Calculated properties

tetragonal LaCuAl₆ (P4/mmm, #123) | PET-MAD-S 1.6 (machine-learned potential) | min. optical phonon freq. at Γ (imag. as negative): 96.50 cm⁻¹
orthorhombic AsOF (Pna2₁, #33), +3% uniaxial strain along [001], other dimensions held | rVV10 (remark: doubtful: it relaxed to a cell whose proportions differ from the given one's by over 8%) | min. optical phonon freq. at Γ (imag. as negative): 54.34 cm⁻¹
monoclinic K₂Na₂SnO₄ (C2/m, #12) | PBEsol | min. optical phonon freq. at Γ (imag. as negative): 112.3 cm⁻¹
monoclinic Al₂Te₃ (Cc, #9) | r2SCAN | min. optical phonon freq. at Γ (imag. as negative): 45.62 cm⁻¹ | ⟨ε∞⟩: 7.094 | mean long-wavelength refractive index: 2.663
monoclinic GaCl₂Br (C2/m, #12), at 1.5 GPa | HSE06+D3 | min. optical phonon freq. at Γ (imag. as negative): 25.11 cm⁻¹
tetragonal IrNiSi₄ (P4/mmm, #123) | r2SCAN | min. optical phonon freq. at Γ (imag. as negative): 133.0 cm⁻¹
monoclinic NiPtPd₈Bi₂ (C2/m, #12), at 1.5 GPa | PET-MAD-S 1.6 (machine-learned potential) | min. optical phonon freq. at Γ (imag. as negative): 65.14 cm⁻¹
monoclinic BiSbAlS₄Br (Cm, #8), -1.6% biaxial strain in the (001) plane | MACE-MPA-0+D3(BJ) (machine-learned potential) | min. optical phonon freq. at Γ (imag. as negative): 50.36 cm⁻¹
monoclinic LiCu₃O₂ (P2, #3) | MACE-MPA-0+D3(BJ) (machine-learned potential) | min. optical phonon freq. at Γ (imag. as negative): 55.64 cm⁻¹
tetragonal Au₃Cu (I4/mmm, #139) | PET-MAD-S 1.6 (machine-learned potential) | min. optical phonon freq. at Γ (imag. as negative): 73.09 cm⁻¹
trigonal ordered KTaSe₀.₅S₁.₅ (P3m1, #156) | PET-OMat-S (machine-learned potential) | min. optical phonon freq. at Γ (imag. as negative): 37.77 cm⁻¹
Pt4AlGa3Ge4 (P-43m), +2% uniaxial strain along [001] | CHGNet 0.3.0 (machine-learned potential) | min. optical phonon freq. at Γ (imag. as negative): -48.03 cm⁻¹
tetragonal FeIr₂Rh (I4̄m2, #119), at 2 GPa | PET-OMat-S (machine-learned potential) | min. optical phonon freq. at Γ (imag. as negative): 137.7 cm⁻¹
tetragonal TiIrRhPb (I4̄m2, #119) | PET-OMat-S (machine-learned potential) | min. optical phonon freq. at Γ (imag. as negative): 95.41 cm⁻¹
CaFe2Al3 (P4/mmm), +3.38% shear strain between [110] and [001] | HSE06 | min. optical phonon freq. at Γ (imag. as negative): 107.5 cm⁻¹
hexagonal Hf₂GeN (P6₃/mmc, #194), +2.4% biaxial strain in the (0001) plane, other dimensions held | SevenNet-l3i5 (machine-learned potential) | min. optical phonon freq. at Γ (imag. as negative): 45.29 cm⁻¹
orthorhombic CsAuCdSe₂ (Cmme, #67) | PBEsol | min. optical phonon freq. at Γ (imag. as negative): 29.25 cm⁻¹ | ⟨ε∞⟩: 6.001 | mean long-wavelength refractive index: 2.450
Ce3Ni2O6 (I4/mmm) | PET-OMat-S (machine-learned potential) | min. optical phonon freq. at Γ (imag. as negative): 42.44 cm⁻¹
rhombohedral ZnSnS₃ (R3̄, #148) | LDA | min. optical phonon freq. at Γ (imag. as negative): 63.90 cm⁻¹
MgTe (R-3m), +2% uniaxial strain along [11-20] | rVV10 | min. optical phonon freq. at Γ (imag. as negative): 57.36 cm⁻¹
fergusonite LaNbO4 (C2/c) | PBEsol | min. optical phonon freq. at Γ (imag. as negative): 111.3 cm⁻¹ | ⟨ε∞⟩: 4.926 | mean long-wavelength refractive index: 2.219; vs observed: refractive index 2.2 (at 589 nm, greatest principal value)
cubic Ba₂RuGaO₆ (Fm3̄m, #225) | HSE06 (remark: not the ground state) | min. optical phonon freq. at Γ (imag. as negative): 132.7 cm⁻¹
NaS (P-1), on the lattice of NaSe | PBEsol | min. optical phonon freq. at Γ (imag. as negative): 86.11 cm⁻¹ | ⟨ε∞⟩: 3.876 | mean long-wavelength refractive index: 1.969
orthorhombic Al₄NAs₃ (Pmm2, #25), on the lattice of Ga4NAs3 | PET-OMat-S (machine-learned potential) | min. optical phonon freq. at Γ (imag. as negative): 83.17 cm⁻¹